[a search for hops corrected in HSE06 (with a learned potential, which alone relaxed some or all structures)] ScBO3 [C2/c]: HSE06 migration barrier of interstitial Cu along the lowest-energy path = 1.51 eV
[r2SCAN+rVV10] Ba3NiAs2Cl4 [P21/m]: enthalpy of formation = -1.99 eV atom⁻¹
[HSE06+D3] LiBC [P63/mmc]: calculated VBM–CBM gap = 1.65 eV
[HSE] CdZn3As2Cl2 [Pmc21]: calculated E_g^dir = 2.29 eV, calculated band-gap energy (incl. SOC) = 2.29 eV